DFT results

PBEsol run on RuCoNi in P21/m finished: density of states within about 0.2 eV of the Fermi level = 1.443 states/eV per atom, spin polarisation near the Fermi level = -16.43 %, largest spin moment on one atom = 1.054 μB